Calculated properties

Compound; Space group; System; Theory; Result
orthorhombic Ga2Al2N3P; Cmm2; zinc-on-aluminum substitution (Zn_Al), 1 in every 8 substituted; r²SCAN; "calculated largest gap near EF 0.277 eV; calculated HOMO-LUMO energy gap ΔEHL 0.000 eV"
cubic antiperovskite copper palladium nitride; -; lead-on-palladium substitution (Pb_Pd), 1 in every 8 substituted; PET-MAD-S 1.6 (machine-learned potential); energy of substitution 1.5 eV